DFT results

molecular N2 interstitial defect in low-density a-InGaZnO4 (5.24 g/cc), mean of void-adjacent sites by HSE06 (relaxed in HSE06) (remark: a learned potential made the glass; not checked against measurements; a lower hop is often missed; one hop doesn't show how mobile it is; the sites that gave a value needn't be typical) => lowest single-jump migration energy Em of N2 (charge 0) 1.84 eV
substitutional fluorine impurity (F_O) in an amorphous oxide of Ga and Zn in the atomic ratio 5:1, mean over 7 sites with 2 Ga around the defect's anion by hybrid DFT (HSE06) (remark: a learned potential made the glass; not checked against measurements; a lower hop is often missed; one hop doesn't show how mobile it is) => minimum hopping barrier Eb of F in charge state +1 1.26 eV
an O vacancy in amorphous Ga-Sn oxide (Ga:Sn = 1:1), mean over sites by hybrid DFT (HSE06) (remark: a learned potential made the glass; not checked against measurements) => lowest single-hop vacancy migration barrier, charge +2 0.70 eV
H_i in a-In-Sn-O (In:Sn = 5:1), averaged across sites by DD-PBE0 (remark: a learned potential made the glass; not checked against measurements) => lowest single-hop barrier, charge +1, proton hopping to another O 0.64 eV
oxygen vacancy (V_O) in amorphous indium silicon zinc oxide with In:Si:Zn = 3:1:2, averaged across sites by hybrid DFT (HSE06) (remark: a learned potential made the glass; not checked against measurements) => lowest single-hop vacancy migration barrier, charge +2 0.74 eV
N2 interstitial in amorphous In-Zn oxide with a cation ratio of In:Zn = 1:5, mean of void-adjacent sites by HSE06 (relaxed in HSE06) (remark: a learned potential made the glass; not checked against measurements; a lower hop is often missed; one hop doesn't show how mobile it is) => lowest single-jump migration energy Em of N2 (charge 0) 1.55 eV
O_i in a-In-Ga-O (In:Ga = 1:5), mean over 3 sites with 2 In + 1 Ga around the defect's anion by hybrid DFT (HSE06) (remark: a learned potential made the glass; not checked against measurements; a lower hop is often missed) => lowest single-hop barrier (charge -2, the spare oxide ion moves on) 1.05 eV
O-vacancy defect in amorphous SnO2, averaged across sites by DFT (r2SCAN) (remark: a learned potential made the glass; not checked against measurements) => lowest single-hop vacancy migration barrier, charge +2 0.77 eV
O_i in a-Ga-Zn-O (Ga:Zn = 1:2), averaged across sites by HISS (remark: a learned potential made the glass; not checked against measurements; it may sooner change its charge at some sites; a lower hop is often missed) => lowest single-hop barrier (charge -2, the spare oxide ion moves on) 0.92 eV
oxygen vacancy (V_O) in amorphous indium tin zinc oxide with In:Sn:Zn = 3:1:2, averaged across sites by DD-PBE0 (remark: a learned potential made the glass; not checked against measurements; only 6 of 24 sites gave a value; in r2SCAN it would probably ionise first at most sites; a larger cell would probably lower r2SCAN's barrier at most sites) => lowest single-hop vacancy migration barrier, charge 0 1.67 eV
O vacancy holding one H in amorphous In-W oxide (In:W = 14:1), averaged across sites by DFT (r2SCAN) (remark: a learned potential made the glass; not checked against measurements; only 4 of 12 sites gave a value; in r2SCAN it would probably ionise first at some sites) => lowest single-hop barrier (charge +1, the O about the H rearrange) 0.41 eV
H interstitial in amorphous In-Sn-Zn-O (In:Sn:Zn = 1:1:1), averaged across sites by DFT (r2SCAN) (remark: a learned potential made the glass; not checked against measurements) => lowest single-hop barrier, charge +1, proton hopping to another O 0.67 eV
interstitial O in amorphous In-Ga-Zn oxide (In:Ga:Zn = 1:3:2), mean over sites by DFT (r2SCAN) (remark: a learned potential made the glass; not checked against measurements; it may sooner change its charge at most sites; a lower hop is often missed) => lowest single-hop barrier (charge 0, the O-O bond passes to another pair of O) 1.03 eV
V_O in amorphous In-Ta-O (In:Ta = 5:1 at. ratio), averaged across sites by hybrid DFT (HSE06) (remark: a learned potential made the glass; not checked against measurements) => lowest single-hop vacancy migration barrier, charge +2 0.62 eV
two H trapped at one O vacancy in amorphous In–Ga–O with an In:Ga cation ratio of 1:1, averaged across sites by HSE06 (relaxed in HSE06) (remark: a learned potential made the glass; not checked against measurements) => lowest single-jump barrier, M–H → M′–H, charge 0 1.06 eV